DFT results

## FeTe (space group Cmme, No. 67), indium-on-iron substitution, -2.4% (001) epitaxial strain, dopant fraction 1/16
rev-vdW-DF2 results
lattice constant a: 5.061 Å
lattice constant b: 5.235 Å
lattice constant c: 6.518 Å
mean distance from the doped site to its 8 nearest neighbours: 2.702 Å
change in volume per atom: 1.659 %

## BiSb3SeTe5 (space group Cm, No. 8), (010) surface plane, thickness t = 8.5 Å
PBE+D3(BJ) results
calculated band gap: 0.8 eV

## cubic AlP
LDA results
mean electron effective mass: 0.32 m_e

## Co3Ti3GeSi2 (space group P-62m, No. 189)
LDA results
remark: doubtful: it includes the strain energy of another functional's geometry
formation energy: -0.8 eV/atom